According to DFT-PBEsol, NbSn2Te6 in C2/m has a N(E) within ~0.2 eV of E_F of 0.537 states/eV per atom.